DFT results

compound  space group  functional  formation energy referenced to the Cmcm phases of Li₄GeO₄ and Li₄SiO₄ [meV per atom]
Li8SiGeO8  Amm2  LDA  1.896